Si(111), with one CH3 on each top Si atom, etch step (*Si)3Si(CH3) + HF(g) + H2O(g) → (*Si)2SiF(CH3) + *SiH + H2O(g) (HF breaking the Si-Si back bond, with H2O as the proton's relay), 1.15 nm² cell by rev-vdW-DF2//r2SCAN+rVV10 (remark: not checked against measurements; a better way to the gas may need less) => desorption energy of the gas-phase product 0.21 eV
gaseous AlH3(NCMe), name: (acetonitrile)trihydridoaluminium by binary-encounter-Bethe (BEB) theory on G0W0 levels//ωB97X-D3(BJ) (remark: not checked against measurements) => position of the maximum in the electron ionisation cross-section 66 eV
monoclinic HfO2 (P21/c), Sc on Hf's site next to Zr on Hf's site, charge 0, spin 1/2, about C1 symmetry, nucleus: Hf with 7 O at 2.04 to 2.23 Å, 2.23 Å from the atom with the most spin by DD-PBE0 on HSE06 geometries => ∫(ρ↑ − ρ↓) dV over the atom's Voronoi cell -0.011 electrons
OCH3-terminated α-cristobalite SiO2(101) (4.9 OCH3/nm²), surface C atom (bonded to 3 H, and to N of the adsorbate; 0.8 Å above the adsorbate-free surface's top heavy atom) beside reacted NH3 (split into CH5N (with CH3 from the slab, with no bond to the surface) and H (on O)), adsorbate coverage of 0.61 per nm² by HSE06 ΔSCF on r2SCAN+rVV10 geometries (remark: its lab check passed, but had no case like this; other products may be lower) => C 1s core-level binding energy (CLBE, from the surface's pre-adsorption vacuum level, aligned to one measured peak) 290.82 eV
reaction [Ce(C2HO4)(H2O)7]²⁺ ⇌ [Ce(C2O4)(H2O)7]⁺ + H⁺ in aqueous solution, ligand, in any protonation state: oxalate by PBE0-D3(BJ)/SMD//B3LYP-D4 with no outer waters and a literature proton hydration energy (remark: the same calculation in ωB97M-V/SMD missed its lab check; the method's mean absolute error on like measurements is 4.1 log units) => −log Ka at 25 °C 0.2
α-Al2O3 (0001) (hydroxylated, bridging OH: 15.3 nm⁻²), Si atom (in a molecule with no bond to the surface; bonded to 2 N and 2 C) of intact adsorbed SiMe2(NMe2)2, adsorbate coverage of 0.73 per nm² by HSE06 ΔSCF on r2SCAN+rVV10 geometries (remark: not checked against measurements) => ΔBE(Si 2p3/2) relative to Si bound to 2 N and 2 C in BDMADMS vapor -0.39 eV
gaseous CrO2(OiPr)2, name: diisopropoxodioxochromium by G0W0@ωB97X-D3(BJ)//ωB97X-D3(BJ) (remark: not checked against measurements) => binding energy of occupied level 1, counted from the highest, with levels of like energy grouped 10.4 eV, binding energy of occupied level 2, counted from the highest, with levels of like energy grouped 11.1 eV, binding energy of occupied level 3, counted from the highest, with levels of like energy grouped 11.4 eV, binding energy of occupied level 4, counted from the highest, with levels of like energy grouped 11.5 eV, binding energy of occupied level 5, counted from the highest, with levels of like energy grouped 12.8 eV, binding energy of occupied level 6, counted from the highest, with levels of like energy grouped 13.0 eV
bilayer of PtSSe (S-Pt-Se from the bottom) in AbC BaC stacking, bottom-up stacking notation, uppercase anions by r2SCAN+rVV10 (remark: not checked against measurements) => total energy relative to the AbC AcB stacking -9.18 meV per unit cell, electrostatic potential offset between vacuum plateaus (top minus bottom) 1159.8 mV, 2D electron density lost by the bottom layer to the top layer 9.88 ×10¹² cm⁻²
a single Zn adatom on Re(0001) by RPBE (remark: the same calculation in r2SCAN+rVV10 missed its lab check on metal adatoms) => adatom adsorption energy, E_ads = E(slab+atom) − E(slab) − E(atom) -1.180 eV
4H-SiC (P63mc), Ga on Si's site next to vanadium (V, which isn't a vacancy) on Si's site, 4H polytype, charge -1, spin 1/2, on the hexagonal site of Si and the quasi-cubic site of Si, about Cs symmetry, nucleus: Si with 4 C at 1.84 to 1.90 Å, 3.12 Å from the atom with the most spin, mean of 2 alike by DD-PBE0 on HSE06 geometries (remark: the isotropic part lacks core polarization) => A_iso(²⁹Si) -28.5 MHz, anisotropic ²⁹Si hyperfine constant b (A∥ = a + 2b) -1.63 MHz
beta-silicon nitride (P63/m, no. 176), Ge incorporated on the Si sublattice paired with C incorporated on the Si sublattice, total magnetic moment 1 μB for q = -1 and 0 μB for q = -2 by HISS + one-dimensional multiphonon theory with HSE06 coupling (remark: from an extrapolated curve; other routes probably dominate; such values missed their lab check badly, and real capture can be far faster) => hole-capture cross section of the -2 charge state at 300 K, direct multiphonon process 9e-21 cm²
hydroxyl-covered monoclinic ZrO2(-111) with a bridging OH density of 4.5 × 10¹⁴ cm⁻², surface Zr atom (bonded to 6 O, and to Cl of the adsorbate; 1.5 Å below the adsorbate-free surface's top heavy atom) beside intact adsorbed SiH2Cl2, adsorbate coverage of 0.75 per nm² by r2SCAN ΔSCF on r2SCAN+rVV10 geometries (remark: its lab check passed, but had no case like this; its calibration, in a metal, may not carry over; at best metastable, as a reacted form is lower; a bond of the surface opens; less sure for a transition metal in a compound) => Zr 3d5/2 core-level binding energy (CLBE, from the surface's pre-adsorption vacuum level, aligned to one measured peak) 186.23 eV
wurtzite ZnO (P63mc), Ir on Zn's site, in its lowest form at each charge by DFT-r2SCAN (remark: one charge would lose its carrier to a band; not checked against measurements) => (3+/2+) defect level above the top of the valence band -0.09 eV, d(ET − EV)/dp, +3/+2 level -37 meV/GPa, pressure coefficient of the energy separation from the (+3/+2) level up to the CBM 48 meV/GPa
clean Ta(110), reaction OMe* → H2C=O* + H* (ligand's decomposition on a metal; following MeOH → OMe* + H), 1.23 nm² surface cell by rev-vdW-DF2//r2SCAN+rVV10 (remark: not checked against measurements) => E_rxn -0.22 eV, reaction energy to the product at the most stable site found -0.56 eV
Si40C44H60 model of a-SiC:H at 42 at% H, reaction Si-C + H2S → Si-SH + H-C of one molecule with one Si-C bond, site: one bond selected for low TS energy, length: 1.9 Å, attacked Si neighbours: 4 C, leaving C neighbours: 4 Si, angles to the bond at C: 84°, 104°, 136° by r2SCAN on r2SCAN+rVV10 geometries (remark: the same calculation in r2SCAN+rVV10 missed its lab check on reaction energies; the glass is a bond-switching model) => energy of reaction from the separated gas molecule and glass, negative when energetically favored 0.99 eV
AlN(0001) slab with three F adatoms per four first-layer Al atoms, Cl atom (bonded to Al, and to Al of the surface; Cl-Al 2.39 Å, Cl-surface Al 2.24 Å) of intact adsorbed AlCl3, adsorbate coverage of 1.00 per nm² by HSE06 ΔSCF on r2SCAN+rVV10 geometries (remark: its lab check passed, but had no case like this; the slab has an unscreened polarization field; partly dissociated, with a bond stretched by over 18%; the slab's own field lowers the top's lines by roughly 0.55 eV against the substrate's; at best metastable, as a reacted form is lower; a bond of the surface opens) => Cl 2p3/2 core-level binding energy (CLBE, from the surface's pre-adsorption vacuum level, aligned to one measured peak) 205.71 eV